FeCo2B (Pnma), interstitial S | r2SCAN (remark: with one B atom pushed out of its site, with the framework broken) | binding energy of one added S atom -2.29 eV
C4TaV5 (C2/m), interstitial S atom (S(i)) | r2SCAN | binding energy of one added S atom 0.23 eV | volume that one added S atom takes up 11.1 Å³ | change of the cell's net moment with one S atom added 0.00 μB
HfN5Sc4 (Immm), interstitial S atom (S(i)) | r2SCAN (remark: with one N atom pushed out of its site) | binding energy of one added S atom -6.08 eV | volume that one added S atom takes up 20.9 Å³
C2HfMo (R3m), interstitial S atom (S(i)) | r2SCAN (remark: with one C atom pushed out of its site, with the framework broken) | binding energy of one added S atom -3.82 eV